DFT results

r2SCAN+rVV10 gives PdAlTe$_2$ (space group R3m) a Fermi-level density of states g(E$_F$) in the presence of SOC of 0.40 per eV per atom. r2SCAN gives CoTeSe (space group P2$_1$3) a Fermi-level density of states g(E$_F$) in the presence of SOC of 0.31 per eV per atom.